DFT results

Task: estimate the PBEsol result for ⅔ I + ⅓ H on Si(111) at −0.5% strain.
Answer: surface grafting energy -0.435 eV per site